| Compound | Symmetry | Method | Result |
|---|---|---|---|
| BiMgF5 | C2/c | DFT (r2SCAN) | electric field gradient Vzz at Bi -20.8 ×10²¹ V/m²; EFG asymmetry parameter η at the Bi site 0.34; unsigned quadrupole coupling constant (QCC) of Bi 212 MHz; highest-frequency Bi NQR line 35.0 MHz; electric field gradient Vzz at Mg 1.22 ×10²¹ V/m²; EFG asymmetry parameter η at the Mg site 0.95 |
| La4Cu3O4Se4 | I-42m | DFT (r2SCAN) | electric field gradient Vzz at La 8.12 ×10²¹ V/m²; EFG asymmetry parameter η at the La site 0.18; unsigned quadrupole coupling constant (QCC) of La 40.5 MHz; highest-frequency La NQR line 8.64 MHz; electric field gradient Vzz at Se -11.4 ×10²¹ V/m²; EFG asymmetry parameter η at the Se site 0.48 |